SG4 predicts that PtCu<sub>4</sub>Ga(11-20) [P-3m1] (6.2 Å thick) has a mean density of states in a window of roughly ±0.2 eV centred on E<sub>F</sub> of 0.376 states/eV per atom.

DFT (PBEsol) predicts that Si incorporated on the Sb sublattice (Si<sub>Sb</sub>) in FrMnSb [P4/nmm] (site fraction 1/8) has a substitution energy E<sub>sub</sub> of 1.2 eV.

DFT (PBEsol) predicts that MnAg2Au6Cu2 [C2/m] has a mean density of states in a window of roughly ±0.4 eV centred on E<sub>F</sub> of 0.312 states/eV per atom, a spin polarization ratio near the Fermi energy of -8.86 %, a largest local spin magnetic moment μ<sub>spin</sub> of 4.014 Bohr magnetons and a ΔH<sub>mix</sub> relative to MnAu<sub>8</sub>Cu<sub>2</sub> (C2/m) and MnAg<sub>8</sub>Cu<sub>2</sub> (C2/m) of -16.74 meV/atom.

DFT (r2SCAN) gives a neutral H interstitial defect (H<sub>i</sub>) in V<sub>5</sub>Ga<sub>3</sub> [I-4m2] (32 atoms/cell) a mean density of states in a window of roughly ±0.4 eV centred on E<sub>F</sub> of 0.644 states/eV per atom.

DFT (PBEsol) predicts that MgHg<sub>2</sub>Se<sub>3</sub> [Cm] (remark: doubtful: the gap is so narrow that the bands may be crossed or inverted) has a theoretical band-gap energy of 0.1 eV.

DFT (PBEsol) predicts that Sc3Ru2Ga [P4/mmm] has a cell volume per atom of 17 Å3/atom.

DFT (r2SCAN) gives Cd<sub>2</sub>ZnSe<sub>3</sub>(10-10) [P31m] (6.3 Å thick) an electron affinity χ of 3.8 eV.

optB86b-vdW gives MgLaPd<sub>2</sub>Ge<sub>2</sub>(10-10) [P-3m1] (15.0 Å thick) a mean density of states in a window of roughly ±0.2 eV centred on E<sub>F</sub> of 0.583 states/eV per atom.